DFT results

DFT-PBEsol gives Mo8Si3Ge in P422 an electronic density of states near the Fermi level (within about 0.4 eV) of 0.760 states/eV per atom, a Hill shear modulus of 109.9 GPa, a VRH-averaged elastic modulus E of 288.1 GPa, a maximum phonon frequency at Γ (simulation cell) of 478.6 cm^-1, a mixing enthalpy with respect to I4/mcm Mo2Si and I4/mcm Mo2Ge of 4.777 meV per atom and a VRH Poisson's ratio of 0.311.
PET-OMAD-S (machine-learned potential) gives Mg2Sc2Pd in I4/mmm a frequency of the lowest Γ-point optical mode (negative values denote imaginary frequencies) of 108.0 cm^-1.
revPBE0 gives KSbO2 in C2/c, No. 15 a calculated direct gap E_g,dir of 3.681 eV.
r2SCAN+rVV10 predicts that Sn2PtSe6 in P-31m (+1.5% biaxial strain in the (0001) plane) has a calculated direct gap E_g,dir of 1.193 eV.